First-principles data

Task: estimate the AM05 result for a (001)-oriented slab of Bi2 Pd5 Sr1 (slab thickness of about 12 Å, indexed in the ordered cell, Bi atoms nearest the surface replaced with Pb).
Answer: DOS near E_F (about ±0.2 eV) 0.756 states/eV per atom

Task: estimate the HISS result for the (001) surface of B12 U1 (Fm-3m) (t_film = 7.4 Å).
Answer: DOS near E_F (about ±0.2 eV) 0.384 states/eV per atom

Q: What does DFT-PBEsol give for the (110) surface of Nb4 Pt3 Rh1 (P4/mmm) (t_film = 3.9 Å)?
A: The DOS near E_F (about ±0.2 eV) is 1.120 states/eV per atom.

Task: estimate the DFT-PBEsol result for the (100) surface of Nb1 Rh2 Zn1 (I4/mmm) (t_film = 6.1 Å).
Answer: DOS near E_F (about ±0.2 eV) 1.018 states/eV per atom

Task: estimate the MS-B86bl result for the (11-20) surface of Au1 Mg4 Pd2 Rh1 (R-3m) (t_film = 11.1 Å).
Answer: DOS near E_F (about ±0.2 eV) 0.370 states/eV per atom

Q: What does hybrid DFT (HSE06) give for the (110) surface of Co4 Pt1 (I4/m) (t_film = 12.0 Å)?
A: The DOS near E_F (about ±0.2 eV) is 0.213 states/eV per atom, the spin polarization P close to the Fermi level is 11.98 % and the maximum site-projected spin moment is 2.426 Bohr magnetons.

Q: What does DFT-PBEsol give for a (111)-oriented slab of Nb1 W1 (ca. 7 Å thick)?
A: The DOS near E_F (about ±0.2 eV) is 1.088 states/eV per atom.

Q: What does HISS give for the (10-10) surface of Hf6GaP2 (P-62m) (18.5 Å film)?
A: The DOS near E_F (about ±0.2 eV) is 0.404 states/eV per atom.